DFT results

compound & symmetry & system & method & remark & substitutional energy [eV] \\
\hline
CaTi2O4 & Cmcm & Zr substituting for Ti, 1 in 12 & PBEsol & - & 0.01 \\
Fe2MnSnN & P4/mmm & Co substituting for Fe, 1 in 12 & PBEsol & doubtful & 0.03 \\
silver(I) sulfide & Cmcm, No. 63 & Pb-on-Ag substitution (6-fold site), 1 in 16 & optB86b-vdW & doubtful: it includes the strain energy of another functional's geometry & 0.35 \\
full-Heusler AlCo$_{2}$Fe & - & Cd-on-Al substitution, 1 in 8 & r2SCAN & - & 2.92 \\
N$_{2}$PSbTi$_{4}$ & P-6m2, No. 187 & O-on-P substitution, 1 in 4 & PBEsol & - & -1.60 \\
K3B6O10Br & R3m & Sr substituting for K, 1 in 6 & PBEsol & - & 0.71 \\
15R-carborundum & - & Bi-on-Si substitution (site 3 of 5), 1 in 20 & r2SCAN & - & 6.90 \\
AuPd$_{2}$Pt & C2/m, No. 12 & In-on-Au substitution, 1 in 9 & MACE-MPA-0 (machine-learned potential) & - & -1.18 \\
Al$_{2}$Co$_{3}$Mo$_{3}$ & R32, No. 155 & Sn-on-Al substitution, 1 in 8 & HSE06 & - & 1.11 \\
Bi$_{2}$CaCu & P4/nmm, No. 129 & Sb-on-Bi substitution (8-fold site), 1 in 16 & PBEsol & - & -0.08 \\
C$_{7}$Si$_{5}$ & Pmm2, No. 25 & Bi-on-Si substitution (site 4 of 5), 1 in 20 & PET-OMAD-S (machine-learned potential) & - & 6.33 \\
C$_{2}$PSbSc$_{4}$ & P-6m2, No. 187 & Bi-on-Sb substitution, 1 in 4 & LDA & doubtful: it includes the strain energy of another functional's geometry & 0.27 \\
D019 Ir$_{3}$W & - & Zr-on-W substitution, 1 in 6 & N12 & doubtful: it includes the strain energy of another functional's geometry & -1.76 \\
Cu5Se2O & P21/m & S substituting for Se, 1 in 8 & PET-OMat-S (machine-learned potential) & - & -0.14 \\
CsKNa$_{2}$Te$_{2}$ & C2/m, No. 12 & Hg-on-Na substitution, 1 in 8 & N12 & - & 1.35 \\
BiO$_{6}$Y$_{3}$ & R-3, No. 148 & In-on-Y substitution, 1 in 12 & HSE06 & - & 5.63 \\